Calculated properties

r2SCAN run on wurtzite-stannite Cu2MnSiS4 finished: hydrostatic pressure coefficient of the energy gap = -6.4 meV/GPa, calculated bandgap volume deformation potential αV = 0.52 eV, calculated dE_g^dir/d ln V = 0.55 eV, log-log slope of magnetic moment versus volume = 0.08, bulk modulus (K) = 81.1 GPa
r2SCAN+rVV10 run on Sr2CaTe3 in P-3m1, No. 164 finished: hydrostatic pressure coefficient of the energy gap = -68.2 meV/GPa, calculated bandgap volume deformation potential αV = 2.61 eV, calculated dE_g^dir/d ln V = 1.71 eV, bulk modulus (K) = 38.2 GPa
r2SCAN run on Sr2HgO2Br2 in C2/m, No. 12 finished: hydrostatic pressure coefficient of the energy gap = 52.8 meV/GPa, calculated bandgap volume deformation potential αV = -2.31 eV, calculated dE_g^dir/d ln V = -3.19 eV, bulk modulus (K) = 43.8 GPa
r2SCAN+rVV10 run on LaCuMgTe3 in P21/m, No. 11 finished: hydrostatic pressure coefficient of the energy gap = -30.6 meV/GPa, calculated bandgap volume deformation potential αV = 1.41 eV, calculated dE_g^dir/d ln V = 0.90 eV, bulk modulus (K) = 46.2 GPa
r2SCAN+rVV10 run on AgAuAl2Te4 in I-42m, No. 121 finished: hydrostatic pressure coefficient of the energy gap = 74.0 meV/GPa, calculated bandgap volume deformation potential αV = -4.04 eV, calculated dE_g^dir/d ln V = -4.04 eV, bulk modulus (K) = 54.6 GPa
r2SCAN+rVV10 run on Sr5Sb3O in I4/mcm, No. 140 finished: hydrostatic pressure coefficient of the energy gap = -13.2 meV/GPa, calculated bandgap volume deformation potential αV = 0.50 eV, calculated dE_g^dir/d ln V = 0.24 eV, log-log slope of magnetic moment versus volume = 0.34, bulk modulus (K) = 37.7 GPa
r2SCAN run on ordered AgIn0.5Al0.5O2 in P-3m1, No. 164 finished: hydrostatic pressure coefficient of the energy gap = 9.0 meV/GPa, calculated bandgap volume deformation potential αV = -1.26 eV, calculated dE_g^dir/d ln V = -2.75 eV, bulk modulus (K) = 139 GPa
r2SCAN+rVV10 run on Rb3Mg2Cl7 in I4/mmm finished: hydrostatic pressure coefficient of the energy gap = 162 meV/GPa, calculated bandgap volume deformation potential αV = -4.85 eV, calculated dE_g^dir/d ln V = -4.96 eV, bulk modulus (K) = 30.0 GPa